[PBEsol on HSE06 geometries] wurtzite GaN, Li-Ca pair (Li_i–Ca_Ga), charge +1, spin 1/2, about Cs symmetry, nucleus: Ga with 4 N at 1.92 to 1.96 Å, 1.96 Å from the atom with the most spin, mean of 2 alike: ⁶⁹Ga nuclear quadrupole coupling eQV_zz/h = 17.3 MHz, Voronoi spin population of the atom = -0.003 electrons